First-principles data

Q: What does HSE06 on r²SCAN geometries give for a Ga atom (bonded to 4 O; 3.73 Å from the defect) at interstitial H (charge -1; as a hydroxyl; nearest metals Ga at 2.4 Å, Ga at 2.5 Å, Zn at 2.5 Å, Ga at 2.8 Å and In at 2.8 Å) in a-InGaZnO<sub>4</sub> model prepared by cooling at 3 K/ps (remark: such values missed their lab check; a learned potential made the glass; the structure isn't a minimum in HSE06; metals trap two of the electrons, and in HSE06 such forms are almost never as stable as charge +1; includes a lasting rearrangement of the glass)?
A: The quadrupole interaction constant C_Q of the ⁷¹Ga nucleus is 11.0 MHz.